A dilute Ti solute in YZr5N4 in C2/m was studied in r2SCAN, where its dilute heat of solution of Ti equals -0.06 eV, its ΔH_sol(Ti) at saturation equals 0.32 eV and its misfit volume of Ti equals -5.3 Å³.
Within r2SCAN, a dilute Ti solute in ZrSi2 in Cmcm is found to have a dilute heat of solution of Ti of -1.35 eV, a ΔH_sol(Ti) at saturation of 0.29 eV and a misfit volume of Ti of -6.1 Å³.
Ti as a dilute alloying solute in cubic MoW₃ in No. 225 was studied in r2SCAN, where its dilute heat of solution of Ti equals -0.91 eV, its ΔH_sol(Ti) at saturation equals -0.10 eV, its misfit volume of Ti equals -0.6 Å³ and its Ti–vacancy binding energy equals -0.14 eV.
Ti as a dilute alloying solute in monoclinic Ni₃CoSi₄ in No. 6 was studied in r2SCAN, where its dilute heat of solution of Ti equals 0.31 eV, its ΔH_sol(Ti) at saturation equals 2.18 eV and its misfit volume of Ti equals 3.5 Å³.
Ti as a dilute alloying solute in tetragonal dichromium boride in No. 140 was studied in r2SCAN, where its dilute heat of solution of Ti equals -0.30 eV, its ΔH_sol(Ti) at saturation equals 1.35 eV and its misfit volume of Ti equals 4.8 Å³.
Within r2SCAN, Ti as a dilute alloying solute in cubic Zr₄BN₃ in No. 221 is found to have a dilute heat of solution of Ti of 0.06 eV, a ΔH_sol(Ti) at saturation of 0.56 eV and a misfit volume of Ti of -4.9 Å³.
Ti as a dilute alloying solute in orthorhombic Mo₄N₃ in No. 44 was studied in r2SCAN, where its dilute heat of solution of Ti equals -2.33 eV, its ΔH_sol(Ti) at saturation equals 0.47 eV and its misfit volume of Ti equals -0.6 Å³.
Ti as a dilute alloying solute in monoclinic NbTa₅C₆ in No. 12 was studied in r2SCAN, where its dilute heat of solution of Ti equals -2.43 eV, its ΔH_sol(Ti) at saturation equals -0.03 eV and its misfit volume of Ti equals -2.0 Å³.
A dilute Ti solute in Zr2Co3Ga in P63/mmc was studied in r2SCAN, where its dilute heat of solution of Ti equals -0.37 eV, its ΔH_sol(Ti) at saturation equals 0.46 eV and its misfit volume of Ti equals -4.6 Å³.